Calculated properties

| Crystal | Space group | Case | Theory | Remark | Result |
|---|---|---|---|---|---|
| Ga$_{3}$AlCd$_{4}$As$_{4}$S$_{4}$ | No. 160 | - | DFT-HSE06 | - | ΔH$_{f}$ -0.64 eV/atom |
| Hg4TeSO8 | P2 | - | MACE-MPA-0+D3(BJ) (machine-learned potential) | - | bulk modulus K 37 GPa |
| IrK$_{2}$Br$_{6}$(111) slab | No. 225 | 11.7 Å thick | DFT-r2SCAN | - | γ$_{surf}$ 0.09 J m⁻² |
| In$_{4}$Ni$_{2}$Mg(10$\bar{1}$1) slab | No. 166 | 11.1 Å thick | r2SCAN+rVV10 | - | D(E) averaged from about 0.2 eV below to about 0.2 eV above E$_{F}$ 0.533 states/eV per atom |
| Sn$_{5}$Ge$_{2}$Si$_{5}$ | No. 1 | neutral germanium antisite on the tin site (GeSn) (site 2 of 5), simulation box of 24 atoms | DFT-HSE06 | - | computed electronic gap between occupied and empty levels 0.072 eV |
| Mo$_{2}$W$_{4}$Ta$_{3}$ | No. 164 | - | DFT-HSE06 | doubtful: it includes the strain energy of another functional's geometry | ΔH$_{f}$ -0.08 eV/atom |
| Sn$_{3}$ZnMg$_{4}$(110) slab | No. 123 | 4.5 Å thick | HISS | doubtful | D(E) averaged from about 0.2 eV below to about 0.2 eV above E$_{F}$ 0.385 states/eV per atom |
| Si$_{3}$CSn$_{2}$ | No. 8 | - | PET-OMAD-S (machine-learned potential) | - | wavenumber of the lowest-lying optical phonon at the Brillouin zone centre (negative if imaginary) 84.91 cm-1 |
| SnRhIrLaP | No. 129 | - | DFT-PBEsol | - | D(E) averaged from about 0.4 eV below to about 0.4 eV above E$_{F}$ 0.466 states/eV per atom |
| AgBaAsTe₃ | P2₁/m | (110) face, film 11.6 angstroms in thickness | DFT-r2SCAN | - | IP 4.23 eV |
| Au$_{8}$V(110) slab | No. 139 | 6.2 Å thick | DFT-r2SCAN | not the ground state | net spin moment 0.31 Bohr magnetons per atom |
| In$_{2}$Te$_{3}$ | - | indium-site tin (SnIn) (site 1 of 2) in a sheet, sublattice concentration 1/14 | TASK | - | WF 4.97 eV |
| CrW$_{2}$Se$_{4}$Te$_{2}$ | No. 156 | neutral chromium vacancy (VCr), simulation box of 36 atoms | mBEEF | doubtful: the moment doesn't fit the electron count, so bands are partly filled on this k-mesh | total spin moment m$_{s}$ of the cell 7.366 μ_B; highest spin magnetic moment among all atomic sites 2.978 μ_B |
| BaZnSe2 | P42/m | - | MACE-MPA-0 (machine-learned potential) | - | average volume per atom 36.9 Å3/atom |
| PtRu$_{4}$(10$\bar{1}$0) slab | No. 194 | 7.0 Å thick | r2SCAN+rVV10+SOC | - | D(E) averaged from about 0.2 eV below to about 0.2 eV above E$_{F}$ 1.186 states/eV per atom |
| Cu$_{2}$AgCo(11$\bar{2}$0) slab | No. 160 | 6.5 Å thick | EAM (force field) | - | γ$_{surf}$ 1.46 J m⁻² |